Simulation summary

Compound, Symmetry, Case, Theory, Remark, Result
CaIrGaAl, "C2/m, No. 12", "(001) face, 21.3 Å thick", vdW-DF-cx, doubtful: it includes the strain energy of another functional's geometry, surface energy 1.4 J/m²
ordered Sn0.25Ge0.75Se0.25Te0.75, "R3m, No. 160", "neutral vacant Ge site (site 3 of 3), vs. pure elements, 32 atoms/cell", PBEsol, -, formation energy 0.4 eV